[hybrid DFT (HSE06)] 4H-SiC (P6_3mc), P incorporated on the C sublattice, ground-state structure at each charge state q (remark: not checked against measurements): relaxation volume (charge +1, Fermi level at the valence band top) = 11.5 Å³, relaxation volume (charge +1, Fermi level at the conduction band bottom) = 11.9 Å³, slope of the formation energy with tensile biaxial strain in the (001) plane (charge +1, Fermi level at the valence band top) = -334 meV/%, slope of the formation energy with tensile strain under uniaxial stress along [100] (charge +1, Fermi level at the valence band top) = -132 meV/%
[DFT (r2SCAN)] diamond cubic Si (Fd-3m), B-vacancy complex, ground-state structure at each charge state q: relaxation volume (charge 0) = -21.5 Å³, slope of the formation energy with tensile biaxial strain in the (001) plane (charge 0, minimum over orientations) = 125 meV/%, slope of the formation energy with tensile biaxial strain in the (001) plane (charge 0, maximum over orientations) = 243 meV/%, slope of the formation energy with tensile strain under uniaxial stress along [110] (charge 0, minimum over orientations) = 22 meV/%, slope of the formation energy with tensile strain under uniaxial stress along [110] (charge 0, maximum over orientations) = 206 meV/%
[DFT (r2SCAN)] Au (Fm-3m), Sb on Au's site: relaxation volume (216-site supercell) = 7.5 Å³, distance from the defect atom to the nearest Au atom = 2.97 Å, Bader charge of the Sb defect atom = 0.67 e
[DD-r2SCAN] θ-Al2O3, Si incorporated on the Al sublattice next to H at an interstitial site, ground-state structure at each charge state q (remark: the pair may not be bound; not checked against measurements): relaxation volume (charge +2, Fermi level at the valence band top) = 1.3 Å³, relaxation volume (charge +2, Fermi level at the conduction band bottom) = 15.8 Å³, slope of the formation energy with tensile biaxial strain in the (001) plane (charge +2, Fermi level at the valence band top) = -64 meV/%, slope of the formation energy with tensile strain under uniaxial stress along [100] (charge +2, Fermi level at the valence band top) = -40 meV/%